{"compound": "HgGaSbTe", "space_group": "R3m", "method": "r2SCAN+rVV10", "bulk elastic modulus [GPa]": 48}
{"compound": "Sc2CoNiGa", "space_group": "Imm2", "method": "r2SCAN meta-GGA", "bulk elastic modulus [GPa]": 116}
{"compound": "trigonal ZnGeSe2", "space_group": "P3m1, no. 156", "method": "r2SCAN+rVV10", "bulk elastic modulus [GPa]": 52}
{"compound": "rhombohedral MgPd4GaAl2", "space_group": "R-3m, no. 166", "method": "r2SCAN meta-GGA", "bulk elastic modulus [GPa]": 148}
{"compound": "triclinic Gd2Zn(SO4)2(TeO3)2", "space_group": "P-1, no. 2", "method": "r2SCAN meta-GGA", "bulk elastic modulus [GPa]": 49}
{"compound": "V2MnGe", "space_group": "Ama2", "method": "r2SCAN meta-GGA", "bulk elastic modulus [GPa]": 138}
{"compound": "tetragonal Cu4FeSe4", "space_group": "I-42m, no. 121", "method": "r2SCAN meta-GGA", "bulk elastic modulus [GPa]": 70}
{"compound": "orthorhombic ThFe2SiC", "space_group": "Cmcm, no. 63", "method": "r2SCAN meta-GGA", "bulk elastic modulus [GPa]": 144}
{"compound": "tetragonal LaNiP", "space_group": "I41md, no. 109", "method": "r2SCAN meta-GGA", "bulk elastic modulus [GPa]": 112}
{"compound": "NbVO4", "space_group": "C2/m", "method": "r2SCAN+U", "bulk elastic modulus [GPa]": 178}
{"compound": "V5CoPt4", "space_group": "P4/mmm", "method": "r2SCAN meta-GGA", "bulk elastic modulus [GPa]": 210}
{"compound": "cubic Sc3Ni6Ga2", "space_group": "Im-3m, no. 229", "method": "r2SCAN meta-GGA", "bulk elastic modulus [GPa]": 124}